First-principles data

| Formula | Space group | Case | Theory | Remark | Defect formation energy [eV] |
|---|---|---|---|---|---|
| GaAlBN3 | Cc | neutral Al-on-N antisite (site 1 of 3), 36-atom cell, from the pure elements | DFT (PBEsol) | - | 8.69 |
| Cs<sub>2</sub>Se<sub>2</sub>O<sub>5</sub> | P1 | V<sub>Cs</sub> (q = 0) center (7-fold site), 27-atom cell, from the pure elements | hybrid DFT (HSE06) | doubtful: it includes the strain energy of another functional's geometry | 5.10 |
| Sn<sub>2</sub>Ge<sub>3</sub>S<sub>2</sub>Se<sub>3</sub> | Cm | V<sub>Sn</sub> (q = 0) center (next to 2 S and 4 Se), 50-atom cell, from the pure elements | N12 | doubtful: it includes the strain energy of another functional's geometry | 0.22 |
| In<sub>3</sub>CuAg<sub>12</sub> | P4/mmm | V<sub>Ag</sub> (q = 0) center (site 2 of 5), 32-atom cell, from the pure elements | PET-OMat-S (machine-learned potential) | - | 0.47 |
| Au<sub>2</sub>Rh<sub>7</sub>La<sub>3</sub> | C2/m | V<sub>Rh</sub> (q = 0) center (6-fold site), 36-atom cell, from the pure elements | PET-OMat-S (machine-learned potential) | - | 1.95 |
| In3Al5P6Sb2 | Cm | neutral P vacancy (site 1 of 6), 48-atom cell, from the pure elements | MS1 | doubtful: it includes the strain energy of another functional's geometry | 4.46 |
| Mo2Se3Te | - | neutral Se-on-Te antisite in a sheet, 36-atom cell, from the pure elements | PET-OMAD-S+D3(BJ) (machine-learned potential) | - | -0.81 |
| Nb5Pt4Cu | P4/mmm | neutral Pt-on-Cu antisite, 40-atom cell, from the pure elements | optB86b-vdW | doubtful: it includes the strain energy of another functional's geometry | -1.53 |
| CoYSb<sub>2</sub> | P4/nmm | V<sub>Y</sub> (q = 0) center, 32-atom cell, from the pure elements | BEEF-vdW | doubtful: it includes the strain energy of another functional's geometry | 3.14 |
| Ru<sub>4</sub>WTi<sub>3</sub> | R-3m | V<sub>Ru</sub> (q = 0) center (next to 7 Ti and 1 W), 32-atom cell, from the pure elements | hybrid DFT (HSE06) | doubtful: it includes the strain energy of another functional's geometry | 1.85 |
| CaAu2Si2 | I4/mmm | neutral Ca vacancy, 25-atom cell, from the pure elements | DFT (PBEsol) | - | 3.60 |
| Al<sub>6</sub>AuBa | P4/mmm | V<sub>Al</sub> (q = 0) center (9-fold site), 32-atom cell, from the pure elements | MS1 | doubtful: it includes the strain energy of another functional's geometry | 1.61 |
| OsCeSi<sub>3</sub> | I4mm | V<sub>Si</sub> (q = 0) center (5-fold site), 25-atom cell, from the pure elements | DFT (r2SCAN) | - | 2.46 |
| Au<sub>2</sub>Pd<sub>5</sub>V | I4/mmm | Pd<sub>V</sub> (q = 0) center, 32-atom cell, from the pure elements | hybrid DFT (HSE06) | doubtful: it includes the strain energy of another functional's geometry | 0.84 |
| GaV<sub>8</sub>C<sub>4</sub> | P-1 | v<sub>C</sub> (q = 0) center (site 2 of 2), 26-atom cell, from the pure elements | r2SCAN+D3(BJ)-ATM | doubtful: it includes the strain energy of another functional's geometry | 2.65 |
| Ga<sub>3</sub>In<sub>3</sub>P<sub>4</sub>Sb<sub>2</sub> | P1 | V<sub>Ga</sub> (q = 0) center (next to 1 In, 1 P and 2 Sb), 36-atom cell, from the pure elements | MACE-MPA-0 (machine-learned potential) | - | 0.99 |
| HfTa3C4 | Cmmm | neutral Hf vacancy, 32-atom cell, from the pure elements | DFT (r2SCAN) | - | 5.14 |
| Hf3TiSSe7 | P3m1 | neutral Se vacancy (site 2 of 7), 36-atom cell, from the pure elements | rVV10 | - | 3.44 |
| MoNb<sub>3</sub>S<sub>7</sub>Se | R3m | V<sub>S</sub> (q = 0) center (site 1 of 7), 36-atom cell, from the pure elements | DFT-LDA | doubtful: it includes the strain energy of another functional's geometry | 3.86 |
| InSc<sub>3</sub>Y<sub>2</sub>N<sub>6</sub> | C2 | Y<sub>Sc</sub> (q = 0) center (site 1 of 3), 36-atom cell, from the pure elements | r2SCAN+D3(BJ)-ATM | - | 0.52 |
| Pb<sub>4</sub>CaS<sub>5</sub> | I4/m | Ca<sub>Pb</sub> (q = 0) center, 40-atom cell, from the pure elements | hybrid DFT (HSE06) | doubtful: it includes the strain energy of another functional's geometry | -3.41 |
| Mg4AuSn | R-3m | neutral O interstitial, 24-atom cell, from the pure elements | AM05 | doubtful: it includes the strain energy of another functional's geometry | -2.67 |
| Bi<sub>3</sub>Sn<sub>3</sub>Cu<sub>4</sub>Au<sub>2</sub> | P3m1 | B<sub>i</sub> (q = 0) center, 36-atom cell, from the pure elements | DFT (r2SCAN) | doubtful | 2.40 |
| Zn<sub>2</sub>Cd<sub>3</sub>S<sub>3</sub>Te<sub>2</sub> | I-4m2 | V<sub>Cd</sub> (q = 0) center (next to 4 S), 30-atom cell, from the pure elements | PET-MAD-S 1.6 (machine-learned potential) | - | 3.46 |